Calculated properties

formula	case	theory	remark	d(O–Ga) [angstrom]	d(O–In) [angstrom]	O(surface)-Ti(adsorbate) bond distance [angstrom]
OH-terminated amorphous InGaZnO<sub>4</sub> (6.9 OH nm⁻²)	surface O atom (bonded to Ga and In, and to Ti of the adsorbate; 0.4 Å below the adsorbate-free surface's top heavy atom) beside the adsorbed product of the step O-H* + Ti(NMe2)4 → O-Ti(NMe2)3* + HNMe2, adsorbate coverage of 0.86 per nm²	r²SCAN+rVV10	one small patch, and a learned potential made the glass; the surface is metastable, as it has a lower form; the product may have lower forms	1.96	2.09	1.90